DFT results

crystal & symmetry & system & method & result \\
\hline
Cd₂SSe & P3m1, trigonal & (10-10) biaxial strain, ε∥ = +2.4%, ε⊥ = 0 & GGA-PBE & hole eff. mass (directional harmonic avg.) 0.269 m_0; energy difference ΔE with respect to the unstrained lattice 9.254 meV atom⁻¹; mean in-plane stress (negative in compression) 2.374 GPa \\
PbHgSe₂ (lead mercury selenide) & - & 2D sheet, in-plane strain: +0.75%, biaxial & r²SCAN & hole eff. mass (directional harmonic avg.) 0.103 m_0; energy difference ΔE with respect to the unstrained lattice 0.848 meV atom⁻¹; avg. in-plane σ2D (tension > 0) 0.484 N/m \\